With PET-OMAD-S (machine-learned potential), we obtain for Ruddlesden–Popper La2Na2O10Ti3 (+4.5% (001) biaxial strain, out-of-plane dimension fixed) a strain energy of 43.63 meV atom⁻¹ and a mean in-plane normal stress in the tension-positive convention of 10.99 GPa.

With DFT-LDA, we obtain for monoclinic AlN2Sc (space group C2/m, #12) (under biaxial strain of +1.6% in the (010) plane) a strain energy of 8.348 meV atom⁻¹ and a mean in-plane normal stress in the tension-positive convention of 8.452 GPa.